Simulation summary

[MACE-MPA-0 (machine-learned potential)] cubic In4Cu4BiSb3 (P-43m): energy of formation = 0.03 eV/atom
[DFT-LDA] hexagonal lithium zinc phosphide (P63mc) (remark: doubtful: it includes the strain energy of another functional's geometry): energy of formation = -0.55 eV/atom
[GGA-PBEsol] Hg3CdS2Se2 (Cmm2): energy of formation = -0.30 eV/atom
[HSE06 hybrid DFT] monoclinic ordered In0.75Ga0.25As0.25P0.25Sb0.5 (Cm): energy of formation = -0.27 eV/atom
[r2SCAN meta-GGA] SrOsRuO6 (P312): energy of formation = -1.62 eV/atom
[HSE06 hybrid DFT] cubic ordered Mn3Al0.5Ga0.5N (Fm-3m) (remark: doubtful): energy of formation = -0.17 eV/atom
[r²SCAN+SOC] rhombohedral SrPtAl2 (R-3m) (remark: doubtful: it includes the strain energy of another functional's geometry): energy of formation = -0.80 eV/atom
[r²SCAN+D3(BJ)] monoclinic ordered TiI0.5Cl0.5Br2 (Pm): energy of formation = -1.61 eV/atom
[r²SCAN+SOC] monoclinic TiPt2Se5Te (Cm) (remark: doubtful: it includes the strain energy of another functional's geometry): energy of formation = -0.63 eV/atom
[PET-OMat-S (machine-learned potential)] tetragonal CdSn4Te5 (I4/mmm): energy of formation = -0.29 eV/atom
[MACE-MPA-0 (machine-learned potential)] tetragonal ordered Sc0.25In0.5Al0.25N (I-4): energy of formation = -0.72 eV/atom
[rev-vdW-DF2] 6R-lead(II) iodide: energy of formation = -0.94 eV/atom; vs measured: PbI2 (P-3m1): formation enthalpy -175.39 kJ/mol (single crystal, 298.15 K)
[r2SCAN meta-GGA] orthorhombic tin(IV) sulfide (Pna21): energy of formation = -0.42 eV/atom; vs measured: SnS2 (hexagonal, P-3m1): formation enthalpy -153.6 kJ/mol (298.15 K)
[MACE-MPA-0 (machine-learned potential)] orthorhombic HfPt5 (Cmmm): energy of formation = -0.76 eV/atom
[HSE06 hybrid DFT] Ba2Sb2O5 (P21/c): energy of formation = -2.05 eV/atom
[GGA-PBEsol] KAuGe2 (P4/mmm): energy of formation = 0.40 eV/atom
[optPBE-vdW] orthorhombic platinum digermanide (Pnnm): energy of formation = -0.30 eV/atom
[PET-OMAD-S+D3(BJ) (machine-learned potential)] monoclinic ordered Sn0.5Ge2.5N4 (Pm): energy of formation = -0.17 eV/atom
[HSE06 hybrid DFT] D019 Zr3Al: energy of formation = -0.30 eV/atom
[DFT-LDA] cubic BaPbMo2O6 (Fm-3m): energy of formation = -2.43 eV/atom
[BEEF-vdW] orthorhombic ordered ZnS0.75Te0.25 (Pmm2) (remark: doubtful: it relaxed to a cell whose proportions differ from the given one's by over 8%): energy of formation = -0.54 eV/atom
[MACE-MPA-0+D3(BJ) (machine-learned potential)] rhombohedral ordered Cd0.25Zn0.75O (R-3m): energy of formation = -1.39 eV/atom
[DFT-LDA] triclinic AgAuHgSiSeTe3 (P1) (remark: doubtful: it includes the strain energy of another functional's geometry): energy of formation = -0.05 eV/atom
[r²SCAN+D3(BJ)-ATM] triclinic bismuth niobate (remark: doubtful: it includes the strain energy of another functional's geometry): energy of formation = -2.32 eV/atom
[GGA-PBEsol] orthorhombic TaTiAu8 (Cmmm): energy of formation = -0.15 eV/atom
[RPA@r²SCAN] rhombohedral ZnHfN2 (R-3m): energy of formation = -1.04 eV/atom
[DFT-LDA] rhombohedral CdAl4P4S (R3m) (remark: doubtful: it includes the strain energy of another functional's geometry): energy of formation = -0.62 eV/atom
[HSE06 hybrid DFT] trigonal Mg6IrAg2 (P-3m1): energy of formation = -0.17 eV/atom
[DFT-LDA] tetragonal Cu3Ga (I4/mmm) (remark: doubtful: it includes the strain energy of another functional's geometry): energy of formation = -0.11 eV/atom
[r²SCAN-L] orthorhombic Ir2CuAgAl4 (C222): energy of formation = -0.60 eV/atom
[PET-OMat-S (machine-learned potential)] monoclinic KNa3SiCN4 (Cm): energy of formation = -0.32 eV/atom
[mBEEF] tetragonal MgNi2Al (P4/mmm): energy of formation = -0.52 eV/atom